Computed values

formula, space group, functional, elastic shear modulus [GPa], tensile modulus [GPa], Poisson's ratio, density ρ [g/cc], bulk modulus (K) [GPa], universal elastic anisotropy index, experiment
β-cadmium diphosphide, P43212, DFT (r2SCAN), 30.0, 77.5, 0.29, 4.13, 62.0, 0.22, "CdP2 (α, Pna21): density = 4.19 g/cm³ (single crystal, directly measured density)"
Sr2Rh4InGe3, P-4m2, DFT (r2SCAN), 38.8, 104, 0.35, 7.86, 113, 0.26, -
Pd5Cu2Au5, C2/m, DFT (r2SCAN), 43.2, 119, 0.38, 14.7, 168, 1.4, -
Ba4MnRuO8, Cmmm, r2SCAN+U, 33.9, 92.0, 0.36, 6.40, 106, 4.2, -
ordered Y2Mg0.5Zn0.5, P4/mmm, DFT (r2SCAN), 28.4, 70.9, 0.25, 4.39, 46.4, 1.3, -
BaPtAl2, Cmcm, DFT (r2SCAN), 29.6, 76.5, 0.29, 6.55, 60.1, 1.5, -
YScPdGa, Amm2, DFT (r2SCAN), 24.4, 66.6, 0.36, 6.08, 81.0, 9.8, -
Ta5VRh2, P-4m2, DFT (r2SCAN), 115, 298, 0.29, 14.7, 236, 0.57, -
YbCu2Ge2, I4/mmm, DFT (r2SCAN), 49.5, 127, 0.28, 8.84, 96.6, 0.27, -
LaPtInGa2, P4/nmm, DFT (r2SCAN), 33.4, 89.0, 0.33, 9.06, 89.6, 0.28, -
La2Ru2Sn2C, C2/m, DFT (r2SCAN), 41.5, 108, 0.30, 7.80, 86.9, 0.61, -
Zr4Rh5Ir, C2/m, DFT (r2SCAN), 66.1, 178, 0.35, 10.6, 198, 0.23, -
LaCrOSe2, C2/m, DFT (r2SCAN), 52.2, 133, 0.27, 6.32, 95.2, 0.12, -
La4Ag2AuIn, R-3m, DFT (r2SCAN), 15.2, 41.8, 0.38, 7.95, 57.7, 0.73, -
Hf6SnSb, Pm-3, DFT (r2SCAN), 37.2, 101, 0.36, 12.7, 117, 3.6, -
Ca2PdSi3, Fmmm, DFT (r2SCAN), 46.4, 116, 0.24, 3.61, 69.2, 0.66, -
SrLaPd2P2, P-3m1, DFT (r2SCAN), 42.7, 111, 0.30, 6.43, 88.9, 0.31, -
C6H10, P-1, r2SCAN+rVV10, 7.4, 17.9, 0.22, 1.14, 10.4, 0.78, -
SrAl2Ge2, P-3m1, DFT (r2SCAN), 45.3, 109, 0.20, 4.12, 60.7, 0.32, -
C10H24N2O2, P21, r2SCAN+rVV10, 6.3, 16.3, 0.29, 1.21, 12.5, 1.2, -
LaPd4Cu, P-6m2, DFT (r2SCAN), 45.0, 121, 0.35, 9.70, 135, 0.38, -
Zr2Cu3Zn, P63/mmc, DFT (r2SCAN), 56.8, 147, 0.29, 7.87, 117, 0.03, -
Ti6IrIn, Pm-3, DFT (r2SCAN), 34.5, 95.6, 0.38, 7.39, 138, 1.1, -
V4MoS8, P63/mmc, DFT (r2SCAN), 64.8, 152, 0.17, 4.28, 77.9, 0.04, -